Simulation summary

## Co<sub>3</sub>Ni<sub>2</sub> [R-3m], (0001) facet
RPBE results
adsorption energy of atomic nitrogen at the GGA-RPBE level: 0.37 eV
adsorption energy of N<sub>2</sub> calculated with the RPBE functional: -0.06 eV
relative adsorption energy E<sub>ad</sub>(N) − E<sub>ad</sub>(N<sub>2</sub>) at the RPBE level: 0.44 eV